First-principles data

ordered Pd2Sb0.5As0.5 (Cmc21); DFT-r2SCAN; mean Pd Bader volume 16.5 Å³; mean Sb Bader volume 17.0 Å³; mean As Bader volume 16.4 Å³
La2Ag3ZnSn4 (P-4m2); DFT-r2SCAN; mean La Bader volume 25.1 Å³; mean Ag Bader volume 22.8 Å³; mean Zn Bader volume 18.1 Å³; mean Sn Bader volume 26.7 Å³
CaSnO3 (Cmcm); DFT-r2SCAN; mean Ca Bader volume 11.2 Å³; mean Sn Bader volume 10.0 Å³; mean O Bader volume 13.2 Å³
C28H26CuN4O10 (P-1); r2SCAN+rVV10; mean N Bader volume 14.8 Å³; mean H Bader volume 4.9 Å³; mean Cu Bader volume 9.4 Å³; mean C Bader volume 9.7 Å³; mean O Bader volume 17.3 Å³
In7Cu5La (Imm2); DFT-r2SCAN; mean La Bader volume 22.9 Å³; mean Cu Bader volume 15.4 Å³; mean In Bader volume 21.3 Å³
Ni4Ir2Pt3 (C2/m); DFT-r2SCAN; mean Ni Bader volume 10.3 Å³; mean Ir Bader volume 14.9 Å³; mean Pt Bader volume 16.1 Å³
Dy2SmK3S6 (C2/m); r2SCAN+rVV10; mean K Bader volume 20.7 Å³; mean Sm Bader volume 17.7 Å³; mean Dy Bader volume 15.8 Å³; mean S Bader volume 33.0 Å³
Ga6ZnPb5S15 (Ama2); DFT-r2SCAN; mean Pb Bader volume 25.5 Å³; mean Zn Bader volume 13.4 Å³; mean Ga Bader volume 12.2 Å³; mean S Bader volume 28.3 Å³
Pt2GdSi (Pnma); DFT-r2SCAN; mean Gd Bader volume 15.8 Å³; mean Pt Bader volume 21.6 Å³; mean Si Bader volume 11.9 Å³
LiGeNbO5 (Pnma); DFT-r2SCAN; mean Li Bader volume 3.2 Å³; mean Ge Bader volume 7.8 Å³; mean Nb Bader volume 9.2 Å³; mean O Bader volume 15.6 Å³
In8IrCe2 (P4/mmm); DFT-r2SCAN; mean Ce Bader volume 22.4 Å³; mean Ir Bader volume 25.0 Å³; mean In Bader volume 25.0 Å³
Ag2Ga3Al3 (C2/m); DFT-r2SCAN; mean Ag Bader volume 20.7 Å³; mean Ga Bader volume 18.4 Å³; mean Al Bader volume 14.1 Å³
Co2Sr3O6 (C2); r2SCAN+U; mean Sr Bader volume 16.0 Å³; mean Co Bader volume 9.3 Å³; mean O Bader volume 13.4 Å³
In9Ag2Ba (P6/mmm); DFT-r2SCAN; mean Ba Bader volume 32.8 Å³; mean Ag Bader volume 21.1 Å³; mean In Bader volume 28.0 Å³
SnCrSe2 (P21/m); r2SCAN+rVV10; mean Cr Bader volume 10.1 Å³; mean Sn Bader volume 30.7 Å³; mean Se Bader volume 26.2 Å³
Cu3BaAs2 (C2/m); DFT-r2SCAN; mean Ba Bader volume 26.7 Å³; mean Cu Bader volume 13.5 Å³; mean As Bader volume 24.7 Å³
In2AgLa3 (P-3m1); DFT-r2SCAN; mean La Bader volume 26.2 Å³; mean Ag Bader volume 30.7 Å³; mean In Bader volume 36.1 Å³
LuPbH (P-6m2); DFT-r2SCAN; mean Lu Bader volume 15.4 Å³; mean Pb Bader volume 33.1 Å³; mean H Bader volume 7.6 Å³
tetrabromosilane (SiBr4) (P21/c); r2SCAN+rVV10; mean Si Bader volume 6.1 Å³; mean Br Bader volume 39.4 Å³
La3Gd5O12 (I212121); DFT-r2SCAN; mean La Bader volume 19.5 Å³; mean Gd Bader volume 15.6 Å³; mean O Bader volume 16.4 Å³
Cs2NaAu3F12 (R-3); DFT-r2SCAN; mean Cs Bader volume 36.3 Å³; mean Na Bader volume 8.1 Å³; mean Au Bader volume 17.7 Å³; mean F Bader volume 15.6 Å³
YBi2RuO8 (Cmmm); DFT-r2SCAN; mean Y Bader volume 12.8 Å³; mean Bi Bader volume 15.0 Å³; mean Ru Bader volume 10.3 Å³; mean O Bader volume 14.1 Å³
Mg41Pr5 (I4/m); DFT-r2SCAN; mean Pr Bader volume 29.2 Å³; mean Mg Bader volume 23.1 Å³
one-dimensional long-period superstructure PdCu3 (P4/mmm); DFT-r2SCAN; mean Pd Bader volume 15.6 Å³; mean Cu Bader volume 11.3 Å³
ZrSbSe (Immm); DFT-r2SCAN; mean Zr Bader volume 14.6 Å³; mean Sb Bader volume 28.8 Å³; mean Se Bader volume 27.3 Å³
La8RuIrPt2 (P2/m); DFT-r2SCAN; mean La Bader volume 30.0 Å³; mean Ru Bader volume 36.6 Å³; mean Ir Bader volume 39.3 Å³; mean Pt Bader volume 40.7 Å³
Pd4AgZn5 (P4/mmm); DFT-r2SCAN; mean Pd Bader volume 16.7 Å³; mean Ag Bader volume 17.7 Å³; mean Zn Bader volume 11.6 Å³
Ag2ScYGe2 (P3m1); DFT-r2SCAN; mean Y Bader volume 15.9 Å³; mean Sc Bader volume 12.0 Å³; mean Ag Bader volume 22.0 Å³; mean Ge Bader volume 23.8 Å³
InZn10Ba3 (Immm); DFT-r2SCAN; mean Ba Bader volume 25.9 Å³; mean Zn Bader volume 20.9 Å³; mean In Bader volume 27.2 Å³
Mn17Sc2C2 (C2/m); DFT-r2SCAN; mean Sc Bader volume 11.9 Å³; mean Mn Bader volume 14.4 Å³; mean C Bader volume 12.2 Å³
C13H18N2O2S (P-1); r2SCAN+rVV10; mean C Bader volume 9.6 Å³; mean H Bader volume 6.4 Å³; mean O Bader volume 17.4 Å³; mean N Bader volume 13.5 Å³; mean S Bader volume 5.6 Å³
PtPdSr2 (P21/m); DFT-r2SCAN; mean Sr Bader volume 20.1 Å³; mean Pd Bader volume 31.6 Å³; mean Pt Bader volume 34.9 Å³